Q: What does r²SCAN give for HfAs2 (Pnma)?
A: The heat of formation is -0.84 eV/atom.

Task: estimate the r²SCAN result for tetragonal NaCa12BiSn4Te18 (P4/mmm).
Answer: heat of formation -1.39 eV/atom

Q: What does r2SCAN+rVV10 give for Cs2Se3S (P21/c)?
A: The heat of formation is -0.83 eV/atom.

Task: estimate the r²SCAN result for orthorhombic Nb3Mo3Tc (Pnma).
Answer: heat of formation -0.21 eV/atom

Q: What does r²SCAN give for monoclinic Sr2ScTaO6 (P21/c)?
A: The heat of formation is -3.51 eV/atom.

Q: What does HSE give for Ca6La5AuGa18O6S36 (P1)?
A: The heat of formation is -1.50 eV/atom.

Task: estimate the r2SCAN+rVV10 result for BaTeSe3 (Pnma).
Answer: heat of formation -0.94 eV/atom

Task: estimate the r²SCAN result for tetragonal CoCu3Al4 (P4/mmm).
Answer: heat of formation -0.30 eV/atom

Q: What does r²SCAN give for Hf11ZrNi12 (Imm2)?
A: The heat of formation is -0.50 eV/atom.

Q: What does r2SCAN+rVV10 give for tetragonal Cs3YRu4Si2P2 (P4/nmm)?
A: The heat of formation is -0.74 eV/atom.

Task: estimate the r²SCAN result for Zr2InC (R-3m).
Answer: heat of formation -0.81 eV/atom

Q: What does r2SCAN+rVV10 give for rhombohedral Zn3TeO6 (R-3)?
A: The heat of formation is -1.51 eV/atom.

Q: What does r2SCAN+D4 give for monoclinic Ra5Hg3Sb (P21/c)?
A: The heat of formation is -0.61 eV/atom.

Q: What does r²SCAN give for tetragonal ThAgAsO (P4/mmm)?
A: The heat of formation is -1.98 eV/atom.

Task: estimate the r²SCAN result for orthorhombic BeAl2SiO6 (Cmce).
Answer: heat of formation -3.13 eV/atom

Task: estimate the r²SCAN result for Nb2SnC (R-3m).
Answer: heat of formation -0.40 eV/atom